| formula | theory | result |
|---|---|---|
| LaGaO₃/PbTiO₃, strained to SrTiO₃ (001) | a dielectric-dependent hybrid with spin–orbit coupling | VBO (LaGaO₃ − PbTiO₃) -1.178 eV; calculated band gap Eg of LaGaO₃ 5.777 eV; calculated band gap Eg of PbTiO₃ 2.410 eV |
| V contact on 4H-SiC(0001) | DFT (r2SCAN) | interface energy per unit area 0.94 J m-2 |